Calculated properties

## BeSe2Zn [P-4m2], under uniaxial strain of +2% in the [001] direction
r2SCAN results
mean transverse strain ε_trans: -0.642 %

## InSScSe [R3m]
r2SCAN results
E_form: -1.43 eV per atom